Computed values

HSE06 predicts that SrGa₂O₄ (space group No. 14) has a ΔHf of -2.33 eV/atom.
r2SCAN+rVV10 predicts that hcp Sc (space group P63/mmc) has a ΔHf of 0.00 eV/atom.
r2SCAN gives Sc2TiRe3 (space group R-3m) a ΔHf of -0.34 eV/atom.
r2SCAN gives VO₂(M1) (space group No. 14) a ΔHf of -2.64 eV/atom. When VO2 (P21/c) is measured, the formation enthalpy is -713.8 kJ/mol (monoclinic, 298 K).
r2SCAN predicts that Cu₃Cr₃Te₈ (space group No. 166) has a ΔHf of -0.29 eV/atom.
r2SCAN gives Ca₂ScPt₇P₃ (space group No. 119) a ΔHf of -1.15 eV/atom.
r2SCAN gives Sc₆Al₂N (space group No. 225) a ΔHf of -0.75 eV/atom.
r2SCAN+rVV10 gives La2ScSi2 (space group P4/mbm) a ΔHf of -0.76 eV/atom.
r2SCAN gives NbMoGaC (space group P-3m1) a ΔHf of -0.37 eV/atom.
r2SCAN+U gives W18O49 (space group P2/m) a ΔHf of -2.17 eV/atom. In the lab, W18O49 (P2/m) shows a formation enthalpy of -13800 kJ/mol, or -2.13 eV/atom (monoclinic).
r2SCAN+rVV10 predicts that Ho₃Ga₄ (space group No. 71) has a ΔHf of -0.76 eV/atom.
r2SCAN gives La₂W₂O₉ (space group No. 14) a ΔHf of -3.04 eV/atom. Experimentally, La2W2O9 (P-1) has a formation enthalpy of -3707 kJ/mol.
HSE06 predicts that wurtzite-derived Zn₂PN₃ has a ΔHf of -0.47 eV/atom.
r2SCAN+U predicts that Fe₂O₂(TeO₃) (space group No. 14) has a ΔHf of -1.50 eV/atom.
r2SCAN gives GdZnIn₂ (space group No. 12) a ΔHf of -0.40 eV/atom.
r2SCAN+rVV10 predicts that CsLuCdTe₃ (space group No. 63) has a ΔHf of -1.24 eV/atom.
r2SCAN predicts that ZrNbC₂ (space group No. 141) has a ΔHf of -0.82 eV/atom.
r2SCAN+rVV10 gives TeSe₂ (space group No. 5) a ΔHf of -0.01 eV/atom.
r2SCAN gives HfMoRe₂ (space group No. 225) a ΔHf of -0.23 eV/atom.
r2SCAN predicts that Li₃Sr₃Zn (space group No. 44) has a ΔHf of -0.03 eV/atom.
r2SCANh predicts that NaCuSe2 (space group Pnnm) has a ΔHf of -0.61 eV/atom.
HSE06 gives Cu₂CdGeSe₃S (space group No. 8) a ΔHf of -0.48 eV/atom.
r2SCAN predicts that AgAl3As2Te2 (space group P-4m2) has a ΔHf of -0.50 eV/atom.
r2SCAN predicts that Sc₃Zr₂In₃ (space group No. 71) has a ΔHf of -0.43 eV/atom.
r2SCAN+rVV10 predicts that KCuZnTe₂ (space group No. 119) has a ΔHf of -0.62 eV/atom.
r2SCAN+rVV10 gives Ta₃VS₆ (space group No. 182) a ΔHf of -1.38 eV/atom.
PBEsol predicts that Co₅Al₄Ge (space group No. 123) has a ΔHf of -0.52 eV/atom.
r2SCAN gives HgS (space group No. 186) a ΔHf of -0.21 eV/atom. As measured, HgS (phase not stated) has a formation enthalpy of -58.2 kJ/mol (298 K).
r2SCAN gives Ba₄Nb₁₄O₂₃ (space group No. 65) a ΔHf of -2.75 eV/atom.
r2SCAN+rVV10 gives Li₂CuSn₂ (space group No. 141) a ΔHf of -0.33 eV/atom.
r2SCAN+rVV10 gives CuSbP2Se6 (space group R-3) a ΔHf of -0.17 eV/atom.
r2SCAN predicts that delta-MoN (space group P63mc) has a ΔHf of -0.51 eV/atom. Experiment gives MoN (phase not stated) a formation enthalpy of -70 kJ/mol.